monoclinic Ba2YAlO5 (P2_1/c, monoclinic)
functional: r²SCAN
mean Bader basin volume V_Bader of Ba: 24.0 Å^3
mean Bader basin volume V_Bader of Y: 12.2 Å^3
mean Bader basin volume V_Bader of Al: 3.6 Å^3
mean Bader basin volume V_Bader of O: 16.2 Å^3

tetragonal PdSn4 (P4/nbm, tetragonal)
functional: r²SCAN
mean Bader basin volume V_Bader of Pd: 20.5 Å^3
mean Bader basin volume V_Bader of Sn: 25.3 Å^3

monoclinic LaAsP (P2_1/c, monoclinic)
functional: r²SCAN
mean Bader basin volume V_Bader of La: 21.8 Å^3
mean Bader basin volume V_Bader of As: 24.2 Å^3
mean Bader basin volume V_Bader of P: 26.6 Å^3

RbBa2SbO5 (Immm)
functional: r²SCAN
mean Bader basin volume V_Bader of Rb: 25.6 Å^3
mean Bader basin volume V_Bader of Ba: 24.4 Å^3
mean Bader basin volume V_Bader of Sb: 9.2 Å^3
mean Bader basin volume V_Bader of O: 15.3 Å^3

tetragonal Sr3Fe2O5Br2 (I4/mmm, tetragonal)
functional: r²SCAN+U+rVV10
mean Bader basin volume V_Bader of Sr: 16.5 Å^3
mean Bader basin volume V_Bader of Fe: 8.1 Å^3
mean Bader basin volume V_Bader of O: 13.2 Å^3
mean Bader basin volume V_Bader of Br: 33.4 Å^3

orthorhombic Cs2TiS3 (Cmcm, orthorhombic)
functional: r²SCAN+rVV10
mean Bader basin volume V_Bader of Cs: 37.3 Å^3
mean Bader basin volume V_Bader of Ti: 9.6 Å^3
mean Bader basin volume V_Bader of S: 33.2 Å^3

orthorhombic Cs2KAlP2 (Ibam, orthorhombic)
functional: r²SCAN+rVV10
mean Bader basin volume V_Bader of Cs: 39.8 Å^3
mean Bader basin volume V_Bader of K: 20.1 Å^3
mean Bader basin volume V_Bader of Al: 7.1 Å^3
mean Bader basin volume V_Bader of P: 40.7 Å^3

hexagonal GdB2 (P6/mmm, hexagonal)
functional: r²SCAN
mean Bader basin volume V_Bader of Gd: 15.4 Å^3
mean Bader basin volume V_Bader of B: 11.0 Å^3

cubic Ce3Pt3Bi4 (I-43d, cubic)
functional: r²SCAN+rVV10
mean Bader basin volume V_Bader of Ce: 21.0 Å^3
mean Bader basin volume V_Bader of Pt: 24.9 Å^3
mean Bader basin volume V_Bader of Bi: 28.7 Å^3

orthorhombic Zr5Rh6In (Immm, orthorhombic)
functional: r²SCAN
mean Bader basin volume V_Bader of Zr: 13.2 Å^3
mean Bader basin volume V_Bader of Rh: 21.0 Å^3
mean Bader basin volume V_Bader of In: 17.9 Å^3

hexagonal CaNi2Zn9 (P6/mmm, hexagonal)
functional: r²SCAN
mean Bader basin volume V_Bader of Ca: 13.8 Å^3
mean Bader basin volume V_Bader of Ni: 13.3 Å^3
mean Bader basin volume V_Bader of Zn: 15.6 Å^3

CsH2ClF8 (P-1)
functional: r²SCAN
mean Bader basin volume V_Bader of Cs: 35.8 Å^3
mean Bader basin volume V_Bader of H: 1.2 Å^3
mean Bader basin volume V_Bader of Cl: 7.6 Å^3
mean Bader basin volume V_Bader of F: 16.7 Å^3

monoclinic Nd2(HPO3)3·H2O (P2_1/c, monoclinic)
functional: r²SCAN
mean Bader basin volume V_Bader of Nd: 16.4 Å^3
mean Bader basin volume V_Bader of H: 6.1 Å^3
mean Bader basin volume V_Bader of P: 3.7 Å^3
mean Bader basin volume V_Bader of O: 16.3 Å^3

rhombohedral Ac2IrHg (R-3m, rhombohedral)
functional: r²SCAN
mean Bader basin volume V_Bader of Ac: 28.4 Å^3
mean Bader basin volume V_Bader of Ir: 34.6 Å^3
mean Bader basin volume V_Bader of Hg: 41.3 Å^3

orthorhombic Zn2SiAs3 (Imm2, orthorhombic)
functional: r²SCAN
mean Bader basin volume V_Bader of Zn: 15.9 Å^3
mean Bader basin volume V_Bader of Si: 12.8 Å^3
mean Bader basin volume V_Bader of As: 28.2 Å^3

Sc2HfZn3 (P-3m1)
functional: r²SCAN
mean Bader basin volume V_Bader of Sc: 12.0 Å^3
mean Bader basin volume V_Bader of Hf: 18.1 Å^3
mean Bader basin volume V_Bader of Zn: 22.3 Å^3

orthorhombic Sc7C2Bi3 (Cmmm, orthorhombic)
functional: r²SCAN
mean Bader basin volume V_Bader of Sc: 12.5 Å^3
mean Bader basin volume V_Bader of C: 17.8 Å^3
mean Bader basin volume V_Bader of Bi: 40.4 Å^3

tetragonal Pt9AgGa2 (P4/mmm, tetragonal)
functional: r²SCAN
mean Bader basin volume V_Bader of Pt: 16.5 Å^3
mean Bader basin volume V_Bader of Ag: 13.5 Å^3
mean Bader basin volume V_Bader of Ga: 10.1 Å^3

Mn3OF5 (P-1)
functional: r²SCAN+U
mean Bader basin volume V_Bader of Mn: 9.3 Å^3
mean Bader basin volume V_Bader of O: 14.4 Å^3
mean Bader basin volume V_Bader of F: 13.7 Å^3

BaNi3Al2 (P6/mmm)
functional: r²SCAN
mean Bader basin volume V_Bader of Ba: 23.2 Å^3
mean Bader basin volume V_Bader of Ni: 19.4 Å^3
mean Bader basin volume V_Bader of Al: 9.1 Å^3

monoclinic Pb2ZnNpO6 (P2_1/c, monoclinic)
functional: r²SCAN+U
mean Bader basin volume V_Bader of Pb: 20.2 Å^3
mean Bader basin volume V_Bader of Zn: 8.9 Å^3
mean Bader basin volume V_Bader of Np: 13.5 Å^3
mean Bader basin volume V_Bader of O: 12.8 Å^3

orthorhombic MoRh2Zn2 (Cmmm, orthorhombic)
functional: r²SCAN
mean Bader basin volume V_Bader of Mo: 13.1 Å^3
mean Bader basin volume V_Bader of Rh: 15.9 Å^3
mean Bader basin volume V_Bader of Zn: 13.9 Å^3

rhombohedral Sr3YIrO6 (R-3c, rhombohedral)
functional: r²SCAN
mean Bader basin volume V_Bader of Sr: 16.2 Å^3
mean Bader basin volume V_Bader of Y: 13.0 Å^3
mean Bader basin volume V_Bader of Ir: 12.9 Å^3
mean Bader basin volume V_Bader of O: 13.8 Å^3

trigonal Li2SrGeO4 (P3_121, trigonal)
functional: r²SCAN
mean Bader basin volume V_Bader of Li: 3.0 Å^3
mean Bader basin volume V_Bader of Sr: 16.7 Å^3
mean Bader basin volume V_Bader of Ge: 8.1 Å^3
mean Bader basin volume V_Bader of O: 16.2 Å^3